DFT results

## Mo2TiSe3Te3 [Cm]
SCAN+rVV10 results
remark: doubtful: it includes the strain energy of another functional's geometry
formation enthalpy: -0.57 eV/atom

## Nb$_{4}$RhPt$_{3}$ [P4/mmm], (1 1 0) face, 5.9 Å slab
HSE06 hybrid DFT results
remark: doubtful: it includes the strain energy of another functional's geometry
specific surface energy: 2.61 J/m2

## Li$_{2}$HCl [R-3m], (11-20) face, 11.6 Å slab
DFT-LDA results
calculated E$_{gap}$: 3.42 eV

## TiCl3, sheet
HSEsol results
magnetization M: 0.25 μ_B/atom

## VB [Pnma], neutral vanadium vacancy defect, 32-atom supercell, V-rich conditions
PET-OMat-S (machine-learned potential) results
ΔE$_{f}$: 4.54 eV

## Sc$_{5}$CoAg$_{4}$ [P4/mmm], (1 1 0) face, 9.2 Å slab
r2SCAN meta-GGA results
electronic DOS in a window of about ±0.2 eV centered on the Fermi energy: 0.846 states/eV per atom
spin polarization P close to the Fermi level: -3.40 %
maximum site-projected spin moment: 1.426 Bohr magnetons

## MgNi6As4 [P-6m2]
MACE-MPA-0 (machine-learned potential) results
average volume per atom: 13.6 A^3/atom

## Zr$_{6}$C$_{3}$O$_{2}$ [C2/m], neutral Zr vacancy defect (site 2 of 2), pure-element reservoirs, 33-atom supercell
TM results
remark: doubtful: it includes the strain energy of another functional's geometry
ΔE$_{f}$: 4.50 eV

## NbPt$_{6}$Ni$_{2}$, (100)-cut slab, ≈11-Å-thick layer with the outermost Pt substituted by Ir, indices in the ordered crystal's lattice basis
r2SCAN meta-GGA results
vacuum work function: 5.09 eV

## L12-ordered CrPt$_{3}$, Mg replacing Cr, 1 in every 8 substituted
r2SCAN meta-GGA results
electronic DOS in a window of about ±0.4 eV centered on the Fermi energy: 1.078 states/eV per atom
spin polarization P close to the Fermi level: 45.41 %
total spin magnetic moment of the cell: 20.85 Bohr magnetons
maximum site-projected spin moment: 3.175 Bohr magnetons

## MoAsP [P1]
HSE06 hybrid DFT results
electronic DOS in a window of about ±0.4 eV centered on the Fermi energy: 0.129 states/eV per atom

## ordered V$_{3}$W$_{0.5}$Mo$_{0.5}$ [P4/mmm], neutral vanadium vacancy defect (site 3 of 3), periodic cell with 32 atoms
TM results
electronic DOS in a window of about ±0.4 eV centered on the Fermi energy: 1.294 states/eV per atom

## Nb$_{3}$Ni$_{2}$ [I4/mmm]
GGA-PBEsol results
average volume per atom: 14.8 A^3/atom

## MgSc$_{3}$In$_{2}$, (10-10)-cut slab, around 9 Å thick, {211} surface in the parent cubic setting, substitutional Pb on the outermost In sites
DFT-LDA results
calculated E$_{gap}$: 0.00 eV

## Fe$_{2}$Ni [Cmcm], (0 0 1) face, 5.1 Å slab
GGA-PBEsol results
vacuum work function: 4.54 eV

## LiBeAs [P63mc]
MACE-MPA-0 (machine-learned potential) results
elastic tensor component C$_{44}$: 50.59 GPa
Voigt-Reuss-Hill Poisson ratio ν$_{VRH}$: 0.260
longitudinal acoustic velocity (polycrystalline average): 6.178 km s⁻¹
shear sound speed (polycrystalline): 3.521 km s⁻¹
Debye temperature derived from elastic moduli: 484.9 K